First-principles data

According to optB88-vdW, the (101) surface of BaNiSi [P4/nmm] (11.1 Å film) (remark: doubtful: it includes the strain energy of another functional's geometry) has a surface energy of 0.90 J/m². At the r2SCAN+rVV10 level, the In$_3$NiRh$_2$Y$_3$(10$\bar{1}$0) surface [#189] (6.4 Å thick layer) (remark: doubtful: it includes the strain energy of another functional's geometry) shows a surface energy of 1.62 J/m². At the r²SCAN level, the NbSbZr(001) surface [#139] (14.9 Å thick layer) shows a surface energy of 1.01 J/m². At the GGA-PBEsol level, the Co$_3$IrNi(11$\bar{2}$0) surface [#160] (5.1 Å thick layer) shows a surface energy of 2.79 J/m². According to GGA-PBEsol, the SrZn$_2$(10$\bar{1}$1) surface [#191] (14.2 Å thick layer) has a surface energy of 0.63 J/m². At the r2SCAN+D3(BJ)+SOC level, the Al$_3$As$_5$B$_2$(100) surface [#44] (3.7 Å thick layer) (remark: doubtful: it includes the strain energy of another functional's geometry) shows a surface energy of 0.77 J/m². At the GGA-PBEsol level, the Cd$_3$Mg$_2$S$_5$(11$\bar{2}$0) surface [#166] (5.6 Å thick layer) shows a surface energy of 0.94 J/m². At the HSE level, the Mg$_3$S$_5$SeZn$_3$(010) surface [#8] (11.8 Å thick layer) shows a surface energy of 0.54 J/m².